DFT results

crystal	space group	system	method	remark	result
*CH3OH → *CH3O + *H on CH2CHCH2*-precovered Rh(111), 3.0 CH2CHCH2* nm⁻²	-	1.01 nm² cell	harmonic transition-state theory on r²SCAN+rVV10//rev-vdW-DF2	the same calculation in rev-vdW-DF2 missed its lab check on clean surfaces' barriers; any barrier to entering the layer is left out; the slab's lower magnetic state isn't used	log10 of the reaction probability per collision from the gas (300 °C, if the layer doesn't block it) -2.5
the gas-phase dissociative electron attachment e⁻ + GeF2(NH2) → GeF(NH2) + F⁻	-	-	r²SCAN-D4//ωB97X-D3(BJ)	not checked against measurements	thermochemical threshold energy at 0 K 0.03 eV
amorphous indium gallium zinc oxide with an atomic ratio of In:Ga:Zn = 2:2:1	-	O atom (bonded to 3 In and 1 Ga at 2.06 to 2.31 Å), defect-free, quenched sample 5	r2SCAN	such values missed their lab check; a learned potential made the glass	quadrupole coupling C_Q of ¹⁷O 1.60 MHz; field-gradient asymmetry η 0.59
dissociation of adsorbed AlH2 into adsorbed AlH and H on Pt(111)	-	-	RPBE//rev-vdW-DF2	a bond is so stretched that an adsorbate may be little more than its pieces	activation barrier from the adsorbed reactant 0.04 eV
the gas-phase dissociative ionization e⁻ + GaBr3(thf) → GaBr2(thf) + Br⁺ + 2 e⁻	-	thf: tetrahydrofuran	ωB97M-V//ωB97X-D3(BJ)	not checked against measurements	thermochemical threshold energy at 0 K 15.47 eV
diamond-cubic Ge	Fd-3m	Pb on Ge's site, neutral, 1e20 defects/cm³	r²SCAN + T-matrix and Boltzmann transport	this method missed its lab check	lattice thermal conductivity at 300 K (with only the defect's mass change) 38.4 W/(m K); lattice thermal conductivity at 300 K (with only the defect's force-constant change) 51.1 W/(m K)
glassy AlF3	-	reaction Al* + 3 F* + HBr(g) → Al vacancy + AlF2Br(g) + HF(g) at a top Al atom (originally bonded to 5 F), 1.39 nm² cell	rev-vdW-DF2//r²SCAN+rVV10	r2SCAN+rVV10 missed its lab check on which materials etch; one site of one small amorphous model	overall reaction energy per atom removed 3.93 eV
V_O near the a-ZrO2/a-Al2O3 interface	-	0.1 Å into the amorphous Al2O3 from interface 1, at a site bonded to 1 Al + 2 Zr	HSE06	one site in one model; shallow levels aren't counted; the defect moves or rebonds away from this site; a lower structure may be missing	stable charge with the Fermi level at the VBM of amorphous ZrO2 2 e; stable charge with the Fermi level at the CBM of amorphous ZrO2 -1 e
amorphous indium zinc oxide with an atomic In:Zn ratio of 1:2	-	Zn atom (bonded to 4 O; 3.72 Å from the defect) at interstitial H (charge -1; as a hydroxyl; nearest metals Zn at 2.5 Å, Zn at 2.5 Å, In at 2.5 Å, Zn at 2.6 Å and Zn at 2.8 Å)	HSE06 on r²SCAN geometries	such values missed their lab check; a learned potential made the glass; metals trap two of the electrons, and in HSE06 such forms are almost never as stable as charge +1	quadrupole coupling C_Q of ⁶⁷Zn 13.4 MHz
amorphous In-Ga-Zn oxide (In:Ga:Zn = 10:1:1)	-	O atom (bonded to 3 In and 1 Zn; to 3 In without the defect; 2.49 Å from the defect) at an O vacancy holding one H (charge -1; as H on metal; the missing O was bonded to 3 In; nearest metals Ga at 1.6 Å, In at 2.1 Å, In at 2.1 Å, In at 2.2 Å and In at 3.9 Å)	LAK on r²SCAN geometries	such values missed their lab check; a learned potential made the glass; it may ionize in a larger cell; metals trap two of the electrons, and in HSE06 such forms are almost never as stable as charge +1; the sign means little, as η is near 1	quadrupole coupling C_Q of ¹⁷O 2.04 MHz
amorphous indium gallium zinc oxide with an atomic ratio of In:Ga:Zn = 1:3:2	-	O atom (bonded to 3 Ga and 1 Zn; 3.27 Å from the defect) at interstitial H (charge -1; as a hydroxyl; nearest metals Zn at 2.3 Å, Ga at 2.4 Å, Ga at 2.4 Å, In at 2.8 Å and In at 3.2 Å)	HSE06 on r²SCAN geometries	such values missed their lab check; a learned potential made the glass; metals trap two of the electrons, and in HSE06 such forms are almost never as stable as charge +1; includes a lasting rearrangement of the glass	quadrupole coupling C_Q of ¹⁷O -2.78 MHz
HfCl4 adsorbed on α-quartz SiO2(10-10) with 7.6 vicinal silanols per nm²	-	coverage 0.76 per nm², intact	ωB97M-V//r²SCAN+rVV10	the same calculation in r2SCAN+rVV10 missed its lab check	adsorption energy (negative if bound) -1.06 eV
InGaZnO4 in a low-density amorphous state at 5.24 g/cm³	-	O atom (bonded to 2 In, 1 Ga and 1 Zn; 3.87 Å from the defect) at interstitial H (charge +1; as a hydroxyl; nearest metals Zn at 2.4 Å, In at 2.5 Å, In at 2.7 Å, In at 2.7 Å and Zn at 3.6 Å)	LAK on r²SCAN geometries	such values missed their lab check; a learned potential made the glass	quadrupole coupling C_Q of ¹⁷O 4.68 MHz
CH3CCHCCH2 adsorbed on Co/Si-terminated CoSi2(110)	-	-	rev-vdW-DF2	-	net Bader charge on the adsorbate -2.02 e; work function change on adsorption (one adsorbate per 1.21 nm²) -0.58 eV; highest harmonic wavenumber of the adsorbate 3002 cm-1
neutral Ba atom interacting with a neutral Tl atom in vacuum	-	lowest electronic state found, positive if the Tl end is positive	scalar-relativistic r²SCAN	-	dipole moment (2.6 Å apart) -3.07 D; dipole moment (2.8 Å apart) -4.03 D
La-substituted wurtzite GaN (16.7% cation-site substitution)	-	(0001) film at -1% biaxial strain, one quasi-random Ga40La8N48 cell	LDA	not checked against measurements	static permittivity perpendicular to c (at fixed strain) 12.89; static permittivity along c (at fixed strain) 14.69
regular Si-O bond near the interface of SiO2 on Si0.75Ge0.25(001) strained to Si	-	0.8 Å into the amorphous SiO2 from interface 1, total charge 0, reaction: Si-O + H2 → Si-H + H-O	r²SCAN+rVV10 + transition-state theory with a kT/h prefactor	one path at one site in one model; not checked against measurements	log10 of the zero-point-corrected forward rate per second (at 125 °C) -27.6; log10 of the zero-point-corrected forward rate per second (at 400 °C) -10.8; log10 of the zero-point-corrected reverse rate per second (at 125 °C) 5.6; log10 of the zero-point-corrected reverse rate per second (at 400 °C) 8.8
the gas-phase reaction P(SiMe3)3 → P(SiMe3)2 + SiMe3	-	-	PBE0-D3(BJ)	-	P-Si distance to the leaving ligand in the reactant 2.252 Å; total Wiberg-Mayer bond order to the leaving ligand 0.94; relaxed force constant of the bond that breaks 182 N/m; Bader charge on the leaving ligand in the reactant 0.60 e; electronic dissociation energy to unrelaxed fragments 336 kJ/mol
gas-phase dissociation Cu(acac)(CNMe)⁺ → Cu(CNMe)⁺ + acac	-	CNMe: methyl isocyanide, acac: acetylacetonato	ωB97M-V//ωB97X-D3(BJ)	not checked against measurements; the double hybrid and the other functionals disagree	dissociation energy at 0 K 2.86 eV
single Pd adatom on 1 ML pseudomorphic Pd/Cu(111)	-	-	PBEsol	the same calculation in r2SCAN+rVV10 missed its lab check on metal adatoms; the adatom is metastable, as it's lower once it enters or rearranges the surface; the added element's arrangement is assumed	adsorption energy from the free atom (negative if bound) -3.032 eV
the L12 Al3Sc(111) / 4 atomic planes of bcc Ta(110) / L12 Al3Sc(111) junction	-	listed from the bottom up, matched at 4:15:4 surface cells, strained by up to 4%, each crystal's close-packed rows turned from the last one's by 22° then 22°, the two leads aligned	r2SCAN	this method missed its lab check; an idealized interface	work of adhesion (between the Ta and the upper Al3Sc) 3.13 J/m²
HfO2 glass	-	one Ar atom, at one cell's bottleneck, in a ring of 5 Hf and 5 O atoms, centred 1.59 Å from the nearest atom of the undisturbed glass, closest contact Ar to O 2.48 Å	transition-state theory on r²SCAN+rVV10	not checked against measurements; a learned potential made the glass; bonds of the glass change; a lower path may be missing; uncertain by an order of magnitude or more; a real film may be far more permeable	log10 of the permeability in mol/(m s Pa) (that cell's, dilute gas, 25 °C) -104.9; log10 of the permeability in mol/(m s Pa) (that cell's, dilute gas, 200 °C) -71.3; log10 of the permeability in mol/(m s Pa) (that cell's, dilute gas, 400 °C) -54.3
Si4O5N2 glass	-	reaction Si-O + NH3 → Si-NH2 + H-O of one molecule with one Si-O bond, at one 1.67 Å bond picked for a low transition state and for a low product, with the attacked Si bonded to 3 O and 1 N, and the leaving O to 2 Si at an angle of 91° to the bond	PBE0-D3(BJ) on r²SCAN+rVV10 geometries	a learned potential made the glass	calculated gap of the cell at Γ (before the molecule comes) 6.07 eV; calculated gap of the cell at Γ (in the product) 6.08 eV
amorphous Al2O3 with 7.2 OH per nm²	-	(tert-butyl)(dimethylamino)dimethylsilane adsorbed, 1.11 nm² cell	r²SCAN+rVV10	one patch of a glass that a learned potential made; the slab has a lower form	change in the cell's dipole moment on adsorption (positive if its positive end points outward) 0.22 e Å; zero-point correction to the adsorption energy 0.06 eV; harmonic entropy of adsorption (250 °C, 1 bar) -211 J/(mol K)